DFT results

Crystal	Space group	System	Method	Electronic DOS in a window of about ±0.2 eV centered on the Fermi energy [states/eV per atom]	Fermi velocity averaged over the Fermi surface [10⁵ m/s]
Ag2SeP	R-3m, #166	pressurized to 2.5 GPa	PBEsol	0.487	7.423